Crystal; Symmetry; Method; Remark; Result; measured
pyrochlore lanthanum hafnate; Fd-3m; r²SCAN; -; "mean Bader charge (La) 2.17 e; mean Bader charge (Hf) 2.72 e; mean Bader charge (O) -1.40 e"; -
RhVSe4; Pmn21; r2SCAN+rVV10; -; net magnetic moment 0.00 μB/atom; -
NaDySiO4; Pnma; r²SCAN; -; "nearest neighbours (Si–O) 1.61 Å; nearest neighbours (Dy–O) 2.21 Å; nearest neighbours (Na–O) 2.37 Å"; -
TlPaOBr4; C2/m; r2SCAN+rVV10; -; "hole mass (at 3° from the normal to the ab plane) 1.2 m_e; hole mass (at 3° from a) 3.0 m_e; hole mass (along b) 3.3 m_e"; -
CdSnAsP; Cc; r2SCAN+rVV10; -; "gap slope with pressure 73.5 meV/GPa; calculated gap slope with log volume -4.59 eV; calculated least direct gap slope with log volume -4.59 eV; hydrostatic bulk modulus 62.5 GPa"; -
Zr2GaSi; P21/m; r²SCAN; -; resistivity times mean free path along worst axis 35.4 ×10⁻¹⁶ Ω m²; -
Hf2WNi; P4/mmm; r²SCAN; -; "permittivity at 633 nm (ε1) -3.0; permittivity at 633 nm (ε2) 21"; -
Ba2Sb3; P21/c; r2SCAN+rVV10; -; "bulk over shear modulus 1.80; longitudinal sound speed 3.15 km/s; transverse sound speed 1.78 km/s; mean sound speed 1.98 km/s; Debye temperature 176 K; minimum lattice thermal conductivity 0.33 W/(m K)"; -
GaSn2Sb; I-42d; r2SCAN+rVV10; -; states at Fermi level with spin-orbit coupling 0.004 per eV per atom; -
Sr2FePuO6; P21/c; HSE06; -; calculated least direct gap 2.71 eV; -
Sr2La3Sn4; P21/c; r²SCAN; -; "sizes of spin moments (with spin-orbit coupling, La) 0.11 μB; net spin moment (with spin-orbit coupling) 0.94 μB per formula unit"; -
YFe2P2; I4/mmm; r²SCAN; -; mean interband ε2 from 800 to 2500 nm 30; -
CaScPt2Ga2; P-3m1; r²SCAN; -; "field gradient Vzz (Ca) -2.02 ×10²¹ V/m²; field gradient's asymmetry (Ca) 0.00; quadrupole coupling size (Ca) 1.99 MHz; highest NQR line (Ca) 0.427 MHz; field gradient Vzz (Sc) 0.33 ×10²¹ V/m²; field gradient's asymmetry (Sc) 0.00"; -
SrNiRhGe2; I-4m2; r²SCAN; -; "field gradient Vzz (Sr) -3.08 ×10²¹ V/m²; field gradient's asymmetry (Sr) 0.00; quadrupole coupling size (Sr) 22.7 MHz; highest NQR line (Sr) 3.79 MHz; field gradient Vzz (Ni) -2.04 ×10²¹ V/m²; field gradient's asymmetry (Ni) 0.00"; -
Fe3RhSb8; P2/m; r²SCAN; -; net magnetic moment 0.10 μB/atom; -
Cu2NiTe3; P21/m; r2SCAN+rVV10; -; "width of hyperbolic range 0.00 eV; mean interband ε2 from 800 to 2500 nm 32"; -
MoCrGaC; P-6m2; r²SCAN; -; "nearest neighbours (Cr–C) 2.00 Å; nearest neighbours (Mo–C) 2.13 Å; nearest neighbours (Cr–Ga) 2.69 Å; nearest neighbours (Mo–Ga) 2.75 Å"; -
Ni3Zn2Sn2; R3m; r²SCAN; -; states at Fermi level with spin-orbit coupling 0.47 per eV per atom; -
SrCu4Ag; Cmmm; r²SCAN; -; "interband ε2 (0.5 eV) 71; interband ε2 (0.75 eV) 27; interband ε2 (1 eV) 19; interband ε2 (1.25 eV) 19; interband ε2 (1.5 eV) 12; interband ε2 (2 eV) 8.4"; -
OsI2Cl8; C2/m; r2SCAN+rVV10; -; states at Fermi level with spin-orbit coupling 0.06 per eV per atom; -
Sr2Co2Ge2N; C2/m; r²SCAN; metallic, and in good metals electrons carry most of the heat; "bulk over shear modulus 1.59; longitudinal sound speed 4.45 km/s; transverse sound speed 2.60 km/s; mean sound speed 2.88 km/s; Debye temperature 323 K; minimum lattice thermal conductivity 0.76 W/(m K)"; -
Ca8NiZn2; C2/m; r²SCAN; -; net magnetic moment 0.03 μB/atom; -
Ag2MnInSe4; I-4; r2SCAN+rVV10; -; volume 26.1 Å³/atom; -
CdO (cadmium oxide); P63mc; HSE06; -; "calculated least direct gap 1.04 eV; calculated band gap with spin-orbit coupling 1.02 eV; calculated least direct gap with spin-orbit coupling 1.02 eV"; "CdO (Fm-3m): optical gap = 2.1 eV (mostly optical data, may exceed electronic gap); CdO (phase not stated): smallest direct gap = 2.28 eV (100 K, thermoreflectance)"